DFT results

Compound & Symmetry & System & Method & Result \\
\hline
Mn-Fe-Co compound MnFeCo$_{2}$ & P4/mmm & (110)-oriented surface & DFT (r2SCAN) & work function φ 4.7 eV \\
rubidium calcium mercury fluoride (Rb$_{2}$CaHgF$_{6}$) & P2$_{1}$/c & - & DFT (r2SCAN) & E$_{form}$ -2.9 eV atom⁻¹ \\
calcium gold silicide (Ca$_{6}$Au$_{2}$Si$_{9}$) & Fmm2 & - & DFT (r2SCAN) & modulus of rigidity (G) 44 GPa \\
B1 O4 Ta1 & I4$_{1}$/amd & - & PBE0 & bandgap calculated with the PBE0 hybrid functional 6.03 eV \\